r²SCAN gives Pt migration by the interstitial mechanism in ZnO (wurtzite, charge +1, unpaired electrons: 1) (remark: this method missed its lab check) a migration barrier in the (0 0 1) plane of 0.67 eV.
RPA+ on HSE06's orbitals gives migration of the Na interstitial in LaAlO3 (LAO) (rhombohedral, charge state +1) (remark: this method missed its lab check) a 3D migration barrier of 1.21 eV.